With r2SCAN, we obtain for Mg6Ir2Pt (P-3m1) a mean Bader charge (Mg) of 1.54 e, a mean Bader charge (Ir) of -3.57 e and a mean Bader charge (Pt) of -2.11 e. With r2SCAN, we obtain for Sc6PtCu2 (Immm) a nearest neighbours (Cu–Cu) of 2.30 Å, a nearest neighbours (Sc–Cu) of 2.64 Å and a nearest neighbours (Sc–Pt) of 2.80 Å. With r²SCAN shifted to the HSE06 gap, we obtain for CsIrO4 (C2/c) a refractive index at long wavelengths of 2.12, an electronic permittivity of 4.51, a refractive index at 589 nm of 2.27, a birefringence at long wavelengths of 0.396, a birefringence at 589 nm of 0.469 and an onset of direct absorption at 1 per μm of 2.02 eV. With r²SCAN+rVV10 shifted to the HSE06 gap, we obtain for C6H12F6O8S4Sr (C2/c) an onset of direct absorption at 1 per μm of 6.96 eV, a calculated onset above band gap of 0.05 eV, an onset of direct absorption at 10 per μm of 7.00 eV, a direct absorption at 589 nm of 0.00 per μm and an efficiency of an ideal solar cell 0.5 μm thick by direct absorption of 0.0 %. Calculations on SrAg2ThBr8 (P-1) with r²SCAN+rVV10 yield a calculated least direct gap of 3.17 eV and a calculated band gap with spin-orbit coupling of 3.06 eV. Calculations on RbAgCu2I4 (I222) with r²SCAN+rVV10 shifted to the HSE06 gap yield a refractive index at 589 nm (along a) of 2.21, a refractive index at 589 nm (along b) of 2.10 and a refractive index at 589 nm (along c) of 2.08. Calculations on Ti2Mo3Si4 (P2_1/c) with r2SCAN yield a formation energy of -0.58 eV per atom. Calculations on Re3B (Cmcm) with r2SCAN yield a permittivity at 633 nm (ε1) of 2.6 and a permittivity at 633 nm (ε2) of 33. With r²SCAN + spin-orbit coupling, we obtain for CeAg3Br7 (Cm) a valence spin splitting of 5 meV and a conduction spin splitting of 8 meV. Calculations on Zr4AuZn (P4/mmm) with r2SCAN yield a wavelength (dip in reflectance) of 570 nm and a reflectance (dip in reflectance) of 55 %. With r2SCAN, we obtain for Ba2CaPd4Sn3 (P-4m2) a reflectance (450 nm) of 40 %, a reflectance (550 nm) of 45 %, a reflectance (633 nm) of 55 % and a reflectance (650 nm) of 56 %. Calculations on RbAgZrSe3 (P2_1/m) with r²SCAN+rVV10 yield a volume of 26.8 Å³ per atom.